First-principles data

RPBE//rev-vdW-DF2 gives the surface reaction MoBr4_ads → MoBr3_ads + Br_ads on Mo(110) with 10.7 × 10¹⁴ cm⁻² of preadsorbed O (A = 1.12 nm²) (remark: the layer has a lower arrangement that the search missed; the layer rearranges into a higher form than its reference, and a lower one may exist; the clean surface's value is doubtful) a transition-state destabilization relative to the clean surface, both energies referenced to the gas (positive = less stable) of 3.66 eV.
r2SCAN+rVV10//rev-vdW-DF2 gives the reaction Ir(C2H4)2(Cp)* → Ir(C2H4)(Cp)* + C2H4* on Ir(111) precovered with 3.7 NH per nm² (A = 1.61 nm²) (remark: the same calculation in rev-vdW-DF2 missed its lab check on clean surfaces' barriers; the layer has a lower arrangement that the search missed; the search may have missed a lower arrangement of the layer; a lower path, on which other bonds change too, may exist; DFT didn't follow the whole path; it binds differently on the clean surface; the clean surface's value is doubtful) a transition-state destabilization relative to the clean surface, both energies referenced to the gas (positive = less stable) of 0.78 eV.
RPBE//rev-vdW-DF2 predicts that CH3CH2I* dissociation to CH2CH2I* and H* on Ru(0001) with 1.9 preadsorbed methylcyclopentadienyl groups per nm² (A = 1.59 nm²) (remark: the saddle is mainly another motion than the bond's breaking; the clean surface's cell may differ in width; the clean surface's value is doubtful; further bonds break past the saddle; the top lies below the separated reactants or products) has a transition-state destabilization relative to the clean surface, both energies referenced to the gas (positive = less stable) of 0.30 eV.